Calculated properties

* Zr-Ta-Ti compound ZrTaTi6 (space group Amm2, No. 38): DFT-PBEsol (remark: without LO-TO splitting) highest Γ-point phonon frequency 253 1/cm
* Gd-Pd-Ga compound GdPdGa (space group P-62m, No. 189): DFT (r2SCAN) (remark: without LO-TO splitting) highest Γ-point phonon frequency 181 1/cm
* Mg2 N4 Si1 Sn1 (space group I-4, No. 82), -4.5% biaxial strain in the (001) plane: DFT (r2SCAN) (remark: without LO-TO splitting) highest Γ-point phonon frequency 813 1/cm
* Ba4CaO5 (space group I4/m): MACE-MPA-0 (machine-learned potential) (remark: without LO-TO splitting) highest Γ-point phonon frequency 308 1/cm
* Cl8 O1 P1 Sb1 (space group Pnma, No. 62), at 0.5 GPa: r2SCAN+D3(BJ) (remark: without LO-TO splitting) highest Γ-point phonon frequency 1151 1/cm
* Ta-W-Nb compound Ta6W5Nb (space group Immm, No. 71): MACE-MPA-0 (machine-learned potential) (remark: without LO-TO splitting) highest Γ-point phonon frequency 205 1/cm
* Fe-Co-Pt-Ni compound Fe5Co5PtNi (space group Imm2, No. 44): EAM (force field) (remark: without LO-TO splitting) highest Γ-point phonon frequency 320 1/cm
* Co-Ag-Cu compound Co3Ag2Cu2 (space group C2/m, No. 12): MACE-MPA-0 (machine-learned potential) (remark: without LO-TO splitting) highest Γ-point phonon frequency 227 1/cm
* titanium ruthenium nickel germanide (TiRuNi2Ge2) (space group P4mm, No. 99): DFT-PBEsol (remark: without LO-TO splitting) highest Γ-point phonon frequency 317 1/cm
* U-Nb compound U2Nb (space group I4/mmm, No. 139): DFT-PBEsol (remark: without LO-TO splitting) highest Γ-point phonon frequency 156 1/cm
* cadmium vanadium oxide (CdV2O6) (space group Amm2, No. 38): DFT-PBEsol (remark: without LO-TO splitting) highest Γ-point phonon frequency 1053 1/cm
* Nb-Mo compound NbMo8 (space group I4/mmm, No. 139): PET-OMat-S (machine-learned potential) (remark: without LO-TO splitting) highest Γ-point phonon frequency 258 1/cm
* In1 P1 S1 Te2 (space group Imm2, No. 44): MACE-MPA-0 (machine-learned potential) (remark: without LO-TO splitting) highest Γ-point phonon frequency 235 1/cm
* Cd6 F1 N1 Si2 (space group Fm-3m, No. 225): PET-MAD-S 1.6 (machine-learned potential) (remark: without LO-TO splitting) highest Γ-point phonon frequency 404 1/cm
* MnCo2Ga3 (space group P4/mmm): DFT-PBEsol (remark: without LO-TO splitting) highest Γ-point phonon frequency 264 1/cm
* Ta-Ru-Co compound TaRuCo2 (space group P4/mmm, No. 123), -1.2% uniaxial strain along [100]: PET-OMAD-S (machine-learned potential) (remark: without LO-TO splitting) highest Γ-point phonon frequency 251 1/cm
* W-Ru compound WRu8 (space group I4/mmm, No. 139): HSE03 (remark: without LO-TO splitting) highest Γ-point phonon frequency 231 1/cm
* B1 CrC: DFT-PBEsol (remark: without LO-TO splitting) highest Γ-point phonon frequency 492 1/cm
* Y-Fe compound YFe (space group P63/mmc, No. 194): hybrid DFT (HSE06) (remark: without LO-TO splitting) highest Γ-point phonon frequency 426 1/cm
* Al2 B1 In2 P5 (space group Cm, No. 8): PET-MAD-S 1.6 (machine-learned potential) (remark: without LO-TO splitting) highest Γ-point phonon frequency 649 1/cm
* Fe1 O6 Rb2 Se2 (space group R-3m, No. 166): DFT-PBEsol (remark: without LO-TO splitting) highest Γ-point phonon frequency 748 1/cm
* yttrium ruthenium nickel germanide (Y2RuNiGe4) (space group Amm2, No. 38): DFT-PBEsol (remark: without LO-TO splitting) highest Γ-point phonon frequency 302 1/cm
* Hf2TiVO8 (space group Pmm2): PET-OMat-S (machine-learned potential) (remark: without LO-TO splitting) highest Γ-point phonon frequency 679 1/cm
* Nb-Al compound Nb4Al3 (space group P6/mmm, No. 191): PET-OMAD-S (machine-learned potential) (remark: without LO-TO splitting) highest Γ-point phonon frequency 496 1/cm
* Al4 As4 B1 Sb1 (space group I-4m2, No. 119): PET-OMat-S (machine-learned potential) (remark: without LO-TO splitting) highest Γ-point phonon frequency 540 1/cm
* MoPt5 (space group P-62m): EAM (force field) (remark: without LO-TO splitting) highest Γ-point phonon frequency 170 1/cm
* Ag1 Ca1 I1 Te1 (space group R-3m, No. 166): PET-MAD-S 1.6+D3(BJ) (machine-learned potential) (remark: without LO-TO splitting) highest Γ-point phonon frequency 216 1/cm
* Zr2Co3NiSi4 (space group P-4m2): DFT (LDA) (remark: without LO-TO splitting) highest Γ-point phonon frequency 515 1/cm
* Ag2 C2 Mg1 O6 (space group R-3, No. 148): MACE-MPA-0 (machine-learned potential) (remark: without LO-TO splitting) highest Γ-point phonon frequency 1356 1/cm
* Fe-Co-Ni compound Fe5CoNi (space group Cm, No. 8): PET-OMat-S (machine-learned potential) (remark: without LO-TO splitting) highest Γ-point phonon frequency 288 1/cm
* Ir5NiCu4 (space group P3m1): SevenNet-0 (machine-learned potential) (remark: without LO-TO splitting) highest Γ-point phonon frequency 256 1/cm
* Al1 As2 Ga2 Sb1 (space group P3m1, No. 156): PET-OMAD-S (machine-learned potential) (remark: without LO-TO splitting) highest Γ-point phonon frequency 357 1/cm